With HSE06, we obtain for Li2AgSO4F in P-42m (remark: doubtful: the cell and its end members may not have kept one structure) an energy relative to the composition-weighted average of Ag3SO4F and Li3SO4F in their P-43m forms of 53.20 meV/atom. Calculations on GaIrSr2 in R3m, no. 160 with r2SCAN+SOC yield a DOS within ~0.2 eV of E_F of 0.658 states/eV per atom.